Calculated properties

| compound | symmetry | method | result |
|---|---|---|---|
| cubic zinc hexafluorotitanate | Fm-3m, cubic | GGA-PBEsol | lowest optical phonon at the zone centre (negative if imaginary) -32.18 cm⁻¹; mean electronic relative permittivity 2.495; long-wavelength refractive index (mean over directions) 1.580; birefringence (extraordinary less ordinary index) 0.000 |
| rhombohedral CsRb$_2$Na$_3$P$_2$ | R-3m, rhombohedral | r²SCAN | volume 36.3 Å³ per atom |